Calculated properties

Within DFT-PBE, a neutral In vacancy (site 1 of 6) in In6PAs5 [P3m1] (36-atom cell, from the pure elements) is found to have an E_form of 3.23 eV.
The neutral Vac_Al defect (4-fold site) in Al4Ba [I4/mmm] (Al-rich environment, 45 atoms per supercell) was studied in DFT-PBEsol (remark: doubtful), where its E_form equals 1.33 eV.
The neutral Ne_i defect in NiYSb [F-43m] (24-site supercell, all Δμ = 0 relative to the elemental phases) was studied in DFT-r2SCAN, where its E_form equals 2.04 eV.
Within DFT-PBEsol, the neutral Vac_Si defect (site 2 of 13) in GeSi13 [R3m] (Si-rich environment, 42 atoms per supercell) (remark: doubtful: it includes the strain energy of another functional's geometry) is found to have an E_form of 3.51 eV.
Within DFT-PBE, a neutral O vacancy (site 5 of 6) in HfZr3O8 [Pmm2] (24-atom cell, from the pure elements) is found to have an E_form of 6.02 eV.
The neutral Vac_N defect (site 2 of 8) in ordered Si1.5Ge1.5N4 [Pm] (28-site supercell, all Δμ = 0 relative to the elemental phases) was studied in PBEsol+D3(BJ) (remark: doubtful: it includes the strain energy of another functional's geometry), where its E_form equals 4.67 eV.
A neutral Ta vacancy in K3Ta2NbO9 [P4/mmm] (30-atom cell, from the pure elements) was studied in MACE-MPA-0 (machine-learned potential), where its E_form equals 16.85 eV.
Within PET-OMat-S (machine-learned potential), the neutral Vac_La defect in In2LaN3 [P-3m1] (24-site supercell, all Δμ = 0 relative to the elemental phases) is found to have an E_form of 6.38 eV.
The neutral Vac_Ta defect in ordered Ta0.5Nb0.5Co2 [F-43m] (24-site supercell, all Δμ = 0 relative to the elemental phases) was studied in DFT-PBEsol, where its E_form equals 2.60 eV.
The neutral Ge_Mg defect (site 2 of 2) in Mg2GeSiO6 [R3] (40-site supercell, all Δμ = 0 relative to the elemental phases) was studied in DFT (LDA), where its E_form equals 5.70 eV.
The neutral Hf_Ba defect in cubic perovskite barium hafnium sulfide (40-site supercell, all Δμ = 0 relative to the elemental phases) was studied in MS2 (remark: doubtful: it includes the strain energy of another functional's geometry), where its E_form equals 7.95 eV.
Within DFT-r2SCAN, the neutral Ta_i defect in Ta3BaO6 [Cm] (30-site supercell, all Δμ = 0 relative to the elemental phases) (remark: doubtful: it includes the strain energy of another functional's geometry) is found to have an E_form of 4.20 eV.
Within DFT-r2SCAN, the neutral Vac_Ge defect (4-fold site) in GeSi2N4 [R3m] (28-site supercell, all Δμ = 0 relative to the elemental phases) (remark: doubtful: it includes the strain energy of another functional's geometry) is found to have an E_form of 8.72 eV.
The neutral P_Co defect (site 2 of 2) in Ni3Co3P4 [Pmm2] (30-site supercell, all Δμ = 0 relative to the elemental phases) was studied in DFT-PBEsol (remark: doubtful: it includes the strain energy of another functional's geometry), where its E_form equals 2.46 eV.
A neutral Sn interstitial in MgSnO2 [Pm] (24-atom cell, from the pure elements) was studied in DFT (LDA) (remark: doubtful: it includes the strain energy of another functional's geometry), where its E_form equals 1.43 eV.
Within DFT-PBEsol, the neutral Br_I defect in CaCsI2Br [Pmmm] (30-site supercell, all Δμ = 0 relative to the elemental phases) is found to have an E_form of -0.45 eV.